Bi3CuTi2 (space group P-4m2, no. 115), neutral Cu-on-Bi antisite defect (Cu_Bi) (8-fold site), supercell of 24 atoms / r²SCAN / avg. 1NN radial relaxation around the defect (+ outward, − inward) -0.120 Å / max. displacement of host atoms 0.242 Å
Cu4Sc3Sn2 (space group P31m, no. 157), neutral vacant Cu site (Va_Cu) (6-fold site), supercell of 27 atoms / r²SCAN / avg. 1NN radial relaxation around the defect (+ outward, − inward) -0.033 Å / max. displacement of host atoms 0.126 Å